Simulation summary

| Formula | System | Method | Total IAO charge on the outer water molecules [e] |
|---|---|---|---|
| aqueous species Cr(NH2OH)(OH)(H2O)4²⁺ | octahedral, quartet, ligand bound by 1 O on N, protonated at amine N; ligand, in any protonation state: hydroxylamine | ωB97M-V/SMD//B3LYP-D4 with 12 explicit outer waters | 0.54 |
| [Ce(C6H5O7)(H2O)6] dissolved in water | capped square antiprismatic, doublet, ligand bound by 1 alcohol OH and 2 carboxyl O, protonated at coordinated alcohol O; ligand, in any protonation state: citrate | ωB97M-V/SMD//B3LYP-D4 with 12 explicit outer waters | 0.02 |
| [Mo(C2H3O2)(OH)3(H2O)2] dissolved in water | octahedral, triplet, ligand bound by 1 carboxyl O; ligand, in any protonation state: acetate | ωB97M-V/SMD//B3LYP-D4 with 12 explicit outer waters | 0.02 |
| [CoI2(H2O)4] dissolved in water | oct., spin mult. 4 | ωB97M-V/SMD//B3LYP-D4 with 12 explicit outer waters | 0.25 |